Calculated properties

With r2SCAN with hybrid band edges, we obtain for a film of a-Ba$_{0.6}$Ca$_{0.4}$O on GaN (remark: a learned potential made the glass; this method failed a lab check: barrier for electrons) a CBO (Ba0.6Ca0.4O relative to GaN) of 1.625 eV.
Calculations on a film of tetragonal TaP(001) on rhombohedral Ba$_{2}$PCl(10$\bar{1}$4) with r2SCAN+rVV10 with HSE06 band edges (remark: this method failed a lab check: a barrier's change between two metals on one substrate) yield an n-type barrier height of 0.84 eV and a p-type barrier height of 0.98 eV.
With r2SCAN with hybrid band edges, we obtain for a film of a-AlNbO$_{4}$ on 4H-SiC (remark: a learned potential made the glass; this method failed a lab check: barrier for electrons) a CBO (AlNbO$_{4}$ relative to 4H-SiC) of -0.022 eV.
With r2SCAN with hybrid band edges, we obtain for amorphous Al0.8Ga0.2O1.5 on 4H-SiC (remark: a learned potential made the glass; this method failed a lab check: barrier for electrons) a CBO (Al$_{0.8}$Ga$_{0.2}$O$_{1.5}$ relative to 4H-SiC) of 0.392 eV.
Calculations on I41md NbAs(001) on I41/a ZrGeO4(001) with r2SCAN+rVV10 with HSE06 band edges (remark: this method failed a lab check: a barrier's change between two metals on one substrate) yield an n-type barrier height of 1.44 eV and a p-type barrier height of 4.34 eV.
With r2SCAN with HSE06 band edges, we obtain for ScSi/F-terminated diamond(110) (remark: this method failed its lab check) an n-type barrier height of 2.02 eV and a p-type barrier height of 3.28 eV.
With r2SCAN+rVV10 with HSE06 band edges, we obtain for Bi(0001)/monolayer BiOI (remark: this method failed a lab check: a barrier's change between two contacts, against spectra) an n-type barrier height of -0.425 eV.
Calculations on a film of NiAs-type RhTe(10$\bar{1}$1) on orthorhombic SnS(100) with r2SCAN+rVV10 with HSE06 band edges (remark: this method failed a lab check: a barrier's change between two metals on one substrate) yield an n-type barrier height of 0.45 eV.